DFT results

We ran ωB97X-D3(BJ) on gaseous GaMe(NH2) (name: amido(methyl)gallium) and found that its Ga-C internuclear distance is 1.993 Å, its Ga-N internuclear distance is 1.834 Å and its bond angle ∠(C–Ga–N) is 117 °.
When the ligand-exchange pathway from Ga(CH3)3 + AlH3 to GaH(CH3)2 + AlH2(CH3) in the gas phase is calculated with ωB97X-D3(BJ), the d(Ga-C) for the reacting bond of reactant 1 is 1.97 Å, the Mayer bond order of the reacting Ga-C bond in the first reactant is 1.03, the Ga partial charge in the first reactant (Hirshfeld scheme) is 0.52 e, the Al–H interatomic distance for the bond undergoing reaction in the second reactant is 1.59 Å, the Mayer bond index for the Al-H bond that reacts in the second reactant is 0.95 and the Hirshfeld atomic charge q(Al) in the second reactant is 0.49 e.